Calculated properties

Task: estimate the r2SCAN+rVV10 result for ZnScInSe3(010) (Cmcm) (outermost layer half a plane of In, subsurface 2 Se, from the bulk band edges).
Answer: ionization energy 4.48 eV

Task: estimate the r²SCAN result for the (010) surface of SiO2 (P-1) (ending in O over Si, from the bulk band edges).
Answer: ionization energy 9.85 eV
Experimentally, SiO2 (amorphous) has an ionisation energy of 9.4 eV.

Q: What does r2SCAN+rVV10 give for C7H6NNaO3S2(012) (P212121) (outermost layer H, subsurface H, H and NaHOS, from the bulk band edges)?
A: The ionization energy is 5.74 eV.

Task: estimate the r2SCAN+rVV10 result for the (102) surface of BiCuSe2 (Pnma) (ending in Se over 2 Cu, from the bulk band edges).
Answer: ionization energy 4.86 eV

Task: estimate the r²SCAN result for CuMg2O3(201) (C2/m) (outermost layer O, subsurface CuMg2O, from the bulk band edges).
Answer: ionization energy 4.68 eV

Q: What does HSE06 give for Ca2MgO3(10-12) (P-3m1) (outermost layer Ca2MgO3, subsurface Ca2MgO3, from the bulk band edges)?
A: The ionization energy is 5.14 eV.

Q: What does r2SCAN+rVV10 give for Hg2BeTe3(110) (Cmc21) (outermost layer Te, subsurface HgBeTe, from the bulk band edges)?
A: The ionization energy is 5.10 eV.

Task: estimate the r2SCAN+rVV10 result for TlGdTe2(10-14) (R-3m) (outermost layer Te, subsurface TlGd, from the bulk band edges).
Answer: ionization energy 4.07 eV

Q: What does r²SCAN give for MnV4Se8(111) (F-43m) (outermost layer Mn, subsurface Se, from the bulk band edges)?
A: The ionization energy is 5.92 eV.

Q: What does HSE06 give for Ge5Te4S(010) (Imm2) (outermost layer Ge, subsurface Te, from the bulk band edges)?
A: The ionization energy is 4.41 eV.

Task: estimate the HSE06 result for AgInTeSe(110) (Cc) (outermost layer Se, subsurface In, Se and In, from the bulk band edges).
Answer: ionization energy 5.85 eV

Task: estimate the r²SCAN result for LiTaO2(10-12) (P63/mmc) (outermost layer O, subsurface Ta, from the bulk band edges).
Answer: ionization energy 4.49 eV

Q: What does r2SCAN+rVV10 give for ZrSe2S(100) (P21/m) (outermost layer Se, subsurface Zr, from the bulk band edges)?
A: The ionization energy is 5.50 eV.

Task: estimate the r²SCAN result for the (01-12) surface of YSc3(BO3)4 (R32) (ending in half a plane of O over ScBO (out of YScB2O2), half a plane of O and O, from the bulk band edges).
Answer: ionization energy 6.95 eV

Q: What does HSE06 give for Ruddlesden-Popper K3Zn2F7(100) (outermost layer K3Zn2F7, subsurface K3Zn2F7, from the bulk band edges)?
A: The ionization energy is 7.53 eV.

Q: What does r²SCAN give for the (10-11) surface of Bi6IrO12 (R-3) (ending in half a plane of BiO over half a plane of O, half a plane of O, half a plane of BiO and BiO, from the bulk band edges)?
A: The ionization energy is 5.11 eV.